{"compound": "a single Nb adatom at a close-packed step of Pt(100)", "method": "r2SCAN+rVV10", "remark": "this method missed its lab check on barriers; the adatom is metastable, as it's lower once it enters or rearranges the surface", "diffusion barrier for hopping along the lower step edge [eV]": 1.047}